Calculated properties

According to r²SCAN, the point defect Ag_Pt (4-fold site) in Ca2Pt3PdAl4 in P-4m2 (1 in 12) has a lattice constant a of 4.317 Å, a lattice constant c of 10.11 Å, a mean distance from the doped site to its 4 nearest neighbours of 2.590 Å and a change in volume per atom of 0.708 %.

According to HSE06, Ru6Co8CuAg in P1 has a calculated band gap of 0.00 eV.